Computed values

Q: What does spin-polarized r2SCAN+rVV10 on geometries relaxed without spin give for the TiN/o-Hf0.5Zr0.5O2/TiN stack in short circuit ((001)-oriented Pca2_1 film, Ti-terminated (111) electrodes) (8 cation planes thick, ordered alloy, rock-salt TiN strained to fit the film, abrupt single-domain model, polarization counted from cubic fluorite, with Nb in place of all the outermost cations and 1/2 O added for each outermost cation at its top interface, at the top electrode) (remark: the same calculation in r2SCAN+rVV10 missed its lab check; includes any change in the interface's bonding)?
A: The change in electron barrier height on polarisation reversal (pointing away from the electrode minus towards it) is 0.32 eV.

Task: estimate the PBEsol with a finer k-mesh on r2SCAN+rVV10 geometries result for a shorted capacitor of wurtzite ZnO (0001) between N-ended VN(111) electrodes (8 cation planes thick, rock-salt VN strained to fit the film, abrupt single-domain model) (remark: the same calculation in r2SCAN+rVV10 missed its lab check; an electrode reconstructed; a band edge is near the Fermi level in r2SCAN+rVV10, so carriers may spill into the film; includes any change in the interface's bonding).
Answer: change in electron barrier height on polarisation reversal (pointing away from the electrode minus towards it) 0.69 eV

Q: What does RPBE on r2SCAN+rVV10 geometries give for a wurtzite-phase Al0.67Sc0.33N(0001) layer between two molybdenum (110) contacts held at the same potential (8 cation planes thick, ordered alloy with zigzag chains of the rarer cation, bcc Mo strained to fit the film, abrupt single-domain model, with Pt in place of the metal of the electrode's first plane at its top interface, at the bottom electrode) (remark: the same calculation in r2SCAN+rVV10 missed its lab check; an electrode reconstructed; includes any change in the interface's bonding)?
A: The change in electron barrier height on polarisation reversal (pointing away from the electrode minus towards it) is -0.27 eV.

Q: What does LDA on r2SCAN+rVV10 geometries give for the short-circuited W(110)/Pca2_1-Hf0.5Zr0.5O2(001)/W(110) heterostructure (8 cation planes thick, ordered alloy, bcc W strained to fit the film, abrupt single-domain model, polarization counted from cubic fluorite, with Mo in place of the metal of the electrode's first plane at its top interface, at the bottom electrode) (remark: the same calculation in r2SCAN+rVV10 missed its lab check; includes any change in the interface's bonding)?
A: The change in electron barrier height on polarisation reversal (pointing away from the electrode minus towards it) is -0.47 eV.

Q: What does LDA on r2SCAN+rVV10 geometries give for the short-circuited Re(0001)/Pca2_1-HfO2(001)/Re(0001) heterostructure (8-cation-layer monodomain film, sharp interfaces, hcp Re electrodes strained to the film lattice, P referenced to cubic fluorite) (remark: the same calculation in r2SCAN+rVV10 missed its lab check; the electrode is strained by up to 5.3%; includes any change in the interface's bonding)?
A: The change in electron barrier height on polarisation reversal (pointing away from the electrode minus towards it) is -1.23 eV.

Task: estimate the PBEsol with a finer k-mesh on r2SCAN+rVV10 geometries result for the TaN/o-HfO2/TaN stack in short circuit ((001)-oriented Pca2_1 film, N-terminated (111) electrodes) (8-cation-layer film, NaCl-type TaN coherently strained to it, single domain, atomically abrupt interfaces, cubic fluorite as the polarization reference) (remark: the same calculation in r2SCAN+rVV10 missed its lab check; an electrode reconstructed; includes any change in the interface's bonding).
Answer: change in electron barrier height on polarisation reversal (pointing away from the electrode minus towards it) -1.92 eV

Q: What does LDA on r2SCAN+rVV10 geometries give for the short-circuited Cr(110)/Pca2_1-Hf0.5Zr0.5O2(001)/Cr(110) heterostructure (monodomain ferroelectric 8 cation layers thick, bcc Cr strained to be commensurate with it, ordered cation sublattice, sharp interfaces, zero of polarization at cubic fluorite) (remark: the same calculation in r2SCAN+rVV10 missed its lab check; the electrode is strained by up to 5.4%; includes any change in the interface's bonding)?
A: The change in electron barrier height on polarisation reversal (pointing away from the electrode minus towards it) is -0.28 eV.

Q: What does RPBE on r2SCAN+rVV10 geometries give for the RuO2/o-Hf0.5Zr0.5O2/RuO2 stack in short circuit ((001)-oriented Pca2_1 film, O-terminated (100) electrodes) (8 cation planes thick, ordered alloy, rutile RuO2 strained to fit the film, abrupt single-domain model, polarization counted from cubic fluorite, with 1 O added for each outermost cation at its top interface, at the bottom electrode) (remark: the same calculation in r2SCAN+rVV10 missed its lab check; carriers spilled into the film in r2SCAN+rVV10, so barriers and fields reflect a pinned band edge, not the interface; sensitive to spin; includes any change in the interface's bonding)?
A: The change in electron barrier height on polarisation reversal (pointing away from the electrode minus towards it) is 1.42 eV.

Q: What does spin-polarized r2SCAN+rVV10 on geometries relaxed without spin give for the TaN/o-Hf0.5Zr0.5O2/TaN stack in short circuit ((001)-oriented Pca2_1 film, Ta-terminated (111) electrodes) (8 cation planes thick, ordered alloy, rock-salt TaN strained to fit the film, abrupt single-domain model, polarization counted from cubic fluorite, with 1/2 H added for each outermost cation at its top interface, at the top electrode) (remark: the same calculation in r2SCAN+rVV10 missed its lab check; an electrode reconstructed; includes any change in the interface's bonding)?
A: The change in electron barrier height on polarisation reversal (pointing away from the electrode minus towards it) is -0.06 eV.

Task: estimate the PBEsol with a finer k-mesh on r2SCAN+rVV10 geometries result for a capacitor at V = 0 (film: wurtzite Ga0.67Sc0.33N (0001), both electrodes: CoSi2 (111) with Si termination) (film 8 cation layers thick, zigzag-chain ordering of the rarer cation, CaF2-type CoSi2 coherently strained to the film, abrupt monodomain model) (remark: the same calculation in r2SCAN+rVV10 missed its lab check; includes any change in the interface's bonding).
Answer: change in electron barrier height on polarisation reversal (pointing away from the electrode minus towards it) -0.57 eV